Simulation summary

r²SCAN with HSE06 band edges gives chromium at the yttrium position in tetragonal Y4Si2O7S3 [I41/amd, tetragonal] (16g site at (0.17, 0.42, 0.88)) a 300 K emission peak width (FWHM) for capture of a VBM hole by the -1 charge state of 0.56 eV.

r2SCAN predicts that the (101) surface of Sr2ZnSi2O7 [P-421m] (ending in O (out of SiO3) over Sr, SiO2 (out of SiO3) and ZnO, from the bulk band edges) has a valence band maximum below the vacuum level of 5.93 eV.